Calculated properties

TeSe2 (space group R-3m), sheet, 2 layers
functional: rVV10
conduction band minimum below the vacuum level: 5.46 eV

Zr3CoPtNiAl3 (space group P3, #143), neutral antisite Al on the Zr sublattice (Al_Zr), 27-site supercell
functional: r2SCAN meta-GGA
electronic density of states near the Fermi level (within about 0.4 eV): 0.463 states/eV per atom

calcite-type FeBO3, Mn replacing Fe (Mn_Fe), 1 out of 8
functional: r2SCAN meta-GGA
unit-cell parameter a: 4.619 Å
c-axis length: 14.44 Å
average distance from the impurity site to the 6 nearest atoms: 1.992 Å
ΔV_atom/V_atom: -0.271 %

Ga2Al3As3Sb2 (space group I-4m2, #119), (100) face, t_film = 8.3 Å
functional: r2SCAN meta-GGA
surface energy γ: 0.67 J m-2